Simulation summary

Q: What does PET-OMat-S (machine-learned potential) give for corundum V2O3 (R-3c) (-2% biaxial strain in the (11-20) plane) (remark: doubtful: it relaxed to a cell whose proportions differ from the given one's by over 8%; without LO-TO splitting)?
A: The maximum zone-center phonon frequency (no LO-TO splitting) is 674 cm^-1.